DFT (PBEsol) gives neutral antisite vanadium on the Ta sublattice in hexagonal N5 Nb2 Ta2 V1 [P-6m2] (40-atom cell, μ<sub>i</sub> = μ<sub>i</sub>(pure element)) a formation energy of 0.17 eV.

optB88-vdW gives neutral antisite S on the W sublattice (next to 4 S and 2 Se) in monoclinic ordered WS<sub>1.5</sub>Se<sub>0.5</sub> [Pc] (48-atom cell, μ<sub>i</sub> = μ<sub>i</sub>(pure element)) (remark: doubtful: it includes the strain energy of another functional's geometry) a formation energy of 5.51 eV.

MS0 gives a neutral O vacancy defect (site 1 of 3) in orthorhombic Br1 O4 Rb1 [Pnma] (48-atom cell, μ<sub>i</sub> = μ<sub>i</sub>(pure element)) (remark: doubtful: it includes the strain energy of another functional's geometry) a formation energy of -0.47 eV.

HSE06 hybrid DFT gives the neutral Si self-interstitial in hexagonal Na1 S7 Si1 Y3 [P6<sub>3</sub>] (24-atom cell, μ<sub>i</sub> = μ<sub>i</sub>(pure element)) a formation energy of 3.77 eV.

PET-MAD-S 1.6 (machine-learned potential) predicts that a neutral Sb vacancy defect in trigonal Au1 Sb1 Sn1 [P3m1] (27-atom cell, μ<sub>i</sub> = μ<sub>i</sub>(pure element)) has a formation energy of 0.60 eV.

MS-PBEl gives a neutral Pd vacancy defect in rhombohedral Au1 Pd6 Sn12 [R-3] (38-atom cell, μ<sub>i</sub> = μ<sub>i</sub>(pure element)) (remark: doubtful: it includes the strain energy of another functional's geometry) a formation energy of 1.70 eV.

HSE06 hybrid DFT predicts that a neutral Au vacancy defect in hexagonal Al1 Au1 Hf1 [P-6m2] (36-atom cell, μ<sub>i</sub> = μ<sub>i</sub>(pure element)) (remark: doubtful: it includes the strain energy of another functional's geometry) has a formation energy of 2.70 eV.

HSE06 hybrid DFT predicts that a neutral H vacancy defect in B2 RbH (Rb-rich case, periodic cell with 32 atoms) (remark: doubtful: it includes the strain energy of another functional's geometry) has a formation energy of 0.80 eV.